First-principles data

Q: What does r2SCAN meta-GGA give for indium vacancy with 3 incorporated hydrogen atoms near the interface of amorphous HfO<sub>2</sub> on amorphous In<sub>2</sub>O<sub>3</sub> (d<sub>int</sub> = 3.0 Å (in a-In<sub>2</sub>O<sub>3</sub>, from interface #1)) (remark: one site in one model; the glass itself may hold the carrier; the same calculation in HSE06 missed its lab check)?
A: The (+2/0) charge transition level above the VBM of amorphous In<sub>2</sub>O<sub>3</sub> is 0.60 eV.